formula; symmetry; case; method; remark; computed band gap [eV]
rhombohedral Au2BiCl6Tl; R-3; -; r2SCAN; doubtful: it relaxed to a cell whose proportions differ from the given one's by over 8%; 2.5
trigonal As2In6N3P; P31m; -; OFR2; -; 0.0
monoclinic K2Li2O4Th; C2/m; -; r2SCAN0; -; 5.7
rhombohedral Al3BPSb3; R3m; -; HSE12s; -; 0.0
triclinic Ba4BiO10P3; P1; -; LDA; -; 2.1
Ti6N; P-31m; +1% biaxial strain in the (0001) plane; HSE06; -; 0.0
rhombohedral Hg6S5Se; R3m; -; r2SCAN; -; 0.0
tetragonal MoNb4; I4/m; (001) plane strained biaxially by -1%; HSE06; -; 0.0
trigonal HfPt2S5Se; P3m1; -; HISS; -; 0.9
KTe; Pbam; -2.4% biaxial strain in the (001) plane, other dimensions held; r2SCAN+D3(BJ); -; 1.1
orthorhombic S2SnSr; Pmc21; -; LDA; -; 0.3
monoclinic CdMg2SSe3Zn; Cm; -; HSE06; -; 2.8
tetragonal AgGa2LiTe4; I-4; -; PBEsol+D3(BJ); -; 1.0
monoclinic BaCF; C2/m; -; optB88-vdW; -; 3.3
tetragonal ZnTiN2 (zinc titanium nitride); I-42d; -; WC; -; 1.6
MgZn3Si2S8; R-3m; -; PBEsol; -; 0.6
cubic LiPdRhZn; F-43m; -; PBEsol; -; 0.0
tetragonal Pd4Ru2Sc3Zr3; I4/mmm; (110) plane strained biaxially by +1.6%, remaining dimensions unchanged; PBEsol; -; 0.0
tetragonal BaBi4Cs4Sr3; I-42m; (001) plane strained biaxially by +0.8%; PBEsol+D3(BJ); -; 0.6
hexagonal AsRuZn; P-62m; -; N12-SX; -; 0.0
rhombohedral O6Sc2SnZn; R3; uniaxially strained by +2% along [0001]; LDA; -; 3.0
orthorhombic Hg3Te4Zn; Amm2; 2 GPa; r2SCAN+D4; doubtful: the gap is so narrow that the bands may be crossed or inverted; 0.1
chalcopyrite AlAs2Ga; I-42d; -; PBEsol; -; 1.2
tetragonal Se2VZn; P-4m2; -; HSE06+D3(BJ); -; 0.0